DFT results

C24H18Cu2I2N4O3 in C2
functional: r2SCAN+rVV10
mean Bader basin volume (N): 13.6 Å³
mean Bader basin volume (H): 5.8 Å³
mean Bader basin volume (Cu): 14.8 Å³
mean Bader basin volume (C): 9.7 Å³
mean Bader basin volume (O): 16.3 Å³
mean Bader basin volume (I): 40.5 Å³

MnFe3Te4 in Cm
functional: DFT (r2SCAN)
sizes of spin moments (with spin-orbit coupling, Mn): 3.87 μB
sizes of spin moments (with spin-orbit coupling, Fe): 3.26 μB

LiSr<sub>4</sub>Ag<sub>3</sub> in Pmm2
functional: DFT (r2SCAN)
interband ε2 (0.5 eV): 64
interband ε2 (0.75 eV): 46
interband ε2 (1 eV): 25
interband ε2 (1.25 eV): 17
interband ε2 (1.5 eV): 14
interband ε2 (2 eV): 5.7

TiAuIn in F-43m
functional: DFT (r2SCAN)
electron density of states mass: 1.8 m_e
effective density of conduction states at 300 K: 6e+19 per cm³
distance to the next conduction band: 0.34 eV
hole mass: 1.7 m_e
hole density of states mass: 6.4 m_e
effective density of valence states at 300 K: 4e+20 per cm³

HgCdBr<sub>2</sub> in R-3m
functional: r2SCAN+SOC
valence spin splitting: 0.00 meV
valence spin splitting coefficient α: 0.00 eV Å
conduction spin splitting: 0.00 meV
conduction spin splitting coefficient α: 0.00 eV Å

Fe2Ni3Pd2 in C2/m
functional: DFT (r2SCAN)
field gradient Vzz (Fe): -1.40 ×10²¹ V/m²
field gradient's asymmetry (Fe): 0.13
field gradient Vzz (Pd): -1.03 ×10²¹ V/m²
field gradient's asymmetry (Pd): 0.93
quadrupole coupling size (Pd): 16.4 MHz
highest NQR line (Pd): 4.39 MHz

PdAuTe<sub>4</sub> in C2/m
functional: r2SCAN+rVV10
electrons per atom (filled shells, Pd 4d): 9.1
band centre from the Fermi level (filled shells, Pd 4d): -3.76 eV
electrons per atom (filled shells, Au 5d): 9.5
band centre from the Fermi level (filled shells, Au 5d): -5.02 eV
electrons per atom (filled shells, Te 5s): 1.9
band centre from the Fermi level (filled shells, Te 5s): -11.69 eV

Ca<sub>2</sub>Pd<sub>2</sub>Ge in Fdd2
functional: DFT (r2SCAN)
elastic constant (C11): 98.4 GPa
elastic constant (C12): 55.5 GPa
elastic constant (C13): 47.2 GPa
elastic constant (C22): 91.8 GPa
elastic constant (C23): 48.2 GPa
elastic constant (C33): 97.7 GPa

Ba<sub>3</sub>CeS<sub>7</sub> in Imm2
functional: r2SCAN+rVV10 shifted to the HSE06 gap
theoretical onset above band gap: 0.07 eV
onset of direct absorption at 10 per μm: 2.42 eV
direct absorption at 589 nm: 0.00 per μm
efficiency of an ideal solar cell 0.5 μm thick by direct absorption: 19.2 %

Pt<sub>6</sub>InBi in P4/mmm
functional: DFT (r2SCAN)
mean Bader charge (Pt): -0.37 e
mean Bader charge (In): 1.15 e
mean Bader charge (Bi): 1.07 e

LaCu3 in Pmmn
functional: DFT (r2SCAN)
nearest neighbours (Cu–Cu): 2.48 Å
nearest neighbours (La–Cu): 2.99 Å

HfRh<sub>5</sub>In<sub>4</sub> in P4/mmm
functional: DFT (r2SCAN)
theoretical band gap with spin-orbit coupling: 0.00 eV

KRaGdWO<sub>6</sub> in F-43m
functional: DFT (r2SCAN)
net moment: 0.70 μB per atom

RbCuHfTeS<sub>2</sub> in Cmcm
functional: r2SCAN+rVV10
field gradient Vzz (Rb): -3.54 ×10²¹ V/m²
field gradient's asymmetry (Rb): 0.39
quadrupole coupling size (Rb): 11.4 MHz
highest NQR line (Rb): 5.85 MHz
field gradient Vzz (Cu): 1.80 ×10²¹ V/m²
field gradient's asymmetry (Cu): 0.18

Zn4GaAl7 in P-3m1
functional: DFT (r2SCAN)
permittivity at 633 nm (ε1): -45
permittivity at 633 nm (ε2): 31

FeIr in R-3m
functional: DFT (r2SCAN)
sizes of spin moments (with spin-orbit coupling, Fe): 3.05 μB